First-principles data

r2SCAN+rVV10 predicts that the band of the bend of CH bonded to two C and Hf (mixed with the C-C stretch of CH bonded to two C and Hf; the 3rd highest in wavenumber of 5 such; 2 modes per cell) at the reacting site before the step O-H* + O-Hf(C5H5)(NMe2)2* → (O)2Hf(C5H5)(NMe2)* + HNMe2 (earlier: HfCp(NMe2)3 binds at O-H and loses NMe2 as HNMe2) on a-SiO2 (4.1 OH/nm²) (1.5 nm² cell) (remark: such values missed their lab check in r2SCAN+rVV10; one small patch, and a learned potential made the glass) has an intensity-weighted mean harmonic frequency of 1037 cm⁻¹ and a harmonic wavenumber ν̃ of the deuterated analogue (D instead of H) of 787 cm⁻¹.
rev-vdW-DF2 gives the band of the Si-H stretch of SiH bonded to three Si (2 modes per cell) at the reacting site after the step Si-H* + RuCp2 → Si-Ru(C5H5)* + CpH on Si(100)-(2×1), with one H on each dimer atom (1.2 nm² cell) (remark: the product may have lower forms) an intensity-weighted mean harmonic frequency of 2062 cm⁻¹.
HSE06 at r2SCAN's lattice gives N at the O position adjacent to H at an interstitial site in ferroelectric orthorhombic HfO2 (charge -2, at a 4-fold site of O, C1 symmetry, local vibrational mode: the 3rd highest of 3) a harmonic vibrational frequency of 1115 cm⁻¹.
HSE06 at r2SCAN's lattice gives H at an interstitial site in 4H-SiC (4H polytype, charge -1, C3v symmetry, local vibrational mode: the 2nd highest of 2, 2-fold degenerate) a harmonic mode frequency ω (96-site supercell, Brillouin zone sampled at one point) of 1462 cm⁻¹.
RPBE at r2SCAN's lattice gives Y at the Al position adjacent to H at an interstitial site in corundum (Al2O3) (charge -1, C3 symmetry, local vibrational mode: the 2nd highest of 2, a bend or wag of H across its bonds to Al and Y, 2-fold degenerate) a harmonic vibrational frequency of 1161 cm⁻¹.
PBEsol at r2SCAN's lattice predicts that F at an interstitial site adjacent to H at an interstitial site in InGaZnO4 (P2/m, #10) (Ga and Zn ordered in rows, charge 0, C1 symmetry, local vibrational mode: the 3rd highest of 6, a bend or wag of H across its bond to O) has a harmonic mode frequency ω (84-site supercell, Brillouin zone sampled at one point) of 818 cm⁻¹.
r2SCAN+rVV10 predicts that the band of the Si-Ge stretch of GeH3 bonded to Si (mixed with the motion of the slab's own bonds; 2 modes per cell) at the reacting site after the step Ge2H6(g) → GeH3* + GeH3* (at the two atoms of one dimer (bare Si and bare Si)) on otherwise H-covered Si0.25Ge0.75(001)-2×1 (2.5 nm² cell) (remark: the product may have lower forms) has an intensity-weighted mean harmonic frequency of 414 cm⁻¹.
PBEsol at r2SCAN's lattice gives the N self-interstitial in beta-Si3N4 (charge +2, Cs symmetry, local vibrational mode: the only one, mainly a stretch of N-N) a harmonic vibrational frequency of 1877 cm⁻¹.
GGA-PBEsol gives the band of the Si-H stretch of SiH2 bonded to Ge and Si (2 modes per cell) at the reacting site after the step Si2H6(g) → Si2H5* + H* (at two bonded surface atoms (bare Ge and bare Ge)) on H/Ge(110) (H-capped everywhere but the reacting site) (1.4 nm² cell) (remark: the product may have lower forms) an intensity-weighted mean harmonic frequency of 2097 cm⁻¹.